Within HISS+SOC, Hf₃CO₂ (Immm, orthorhombic) (-2% biaxial strain in the (001) plane) is found to have a volume of 11.8 Å³ per atom.

PdCoV₆ (Pm3̄, cubic) was studied in DFT (PBEsol), where its energy of formation equals -0.18 eV per atom.

LuLiS₂ (R3̄m, rhombohedral) was studied in vdW-DF2, where its elastic constant C13 equals 20.10 GPa, its elastic constant C33 equals 80.49 GPa, its elastic constant C44 equals 19.48 GPa, its Poisson's ratio (Hill average) equals 0.247, its longitudinal speed of sound in a polycrystal equals 4.255 km/s and its transverse speed of sound in a polycrystal equals 2.466 km/s.

Within DFT (r2SCAN), TiZrBSe (P6̄m2, hexagonal) (on the lattice of ZrTiCSe) is found to have a mean distance to the nearest neighbour of 2.380 Å and a mean distance from the B site to its 6 nearest neighbours of 2.303 Å.

Measurements on GaN (P63mc) find a shear modulus of 120 GPa (isotropic average) and a Young's modulus of 308 GPa (single crystal). GaN (Cmc2₁, orthorhombic) was studied in PET-OMAD-S (machine-learned potential), where its shear modulus (Hill average) equals 102.5 GPa, its Young's modulus (Hill average) equals 258.9 GPa, its elastic constant C11 equals 333.4 GPa, its elastic constant C12 equals 130.2 GPa, its elastic constant C13 equals 86.38 GPa and its elastic constant C33 equals 366.8 GPa.

In₃AuAs₂Te₂ (P4̄m2, tetragonal) (at 6 GPa) was studied in DFT (r2SCAN), where its volume equals 28.2 Å³ per atom.

SrSiF (R-3m) was studied in SOGGA11 (remark: doubtful: it relaxed to a cell whose proportions differ from the given one's by over 8%), where its mean electron mass equals 0.29 electron masses.

Within MACE-MPA-0 (machine-learned potential), Ag₃Rh₃Mo₂ (Amm2, orthorhombic) (remark: without LO-TO splitting) is found to have a top optical phonon of 187 cm⁻¹.

SiH₃I (Pmn2₁, orthorhombic) (at 3 GPa) was studied in DFT (LDA), where its calculated smallest direct gap equals 1.712 eV.

LaMg₂Si₂ (P4/mmm, tetragonal) was studied in WC, where its volume equals 21.4 Å³ per atom.

Within DFT (PBEsol), HgNa₂Cs₂As₂ (R3̄m, rhombohedral) (remark: doubtful) is found to have a static permittivity of 9.8.

Within DFT (r2SCAN), ZrScN₂ (P4/mmm, tetragonal) (-1.5% uniaxial strain along [110], other dimensions held) is found to have a lowest optical phonon at the zone centre (negative if imaginary) of 243.6 cm⁻¹.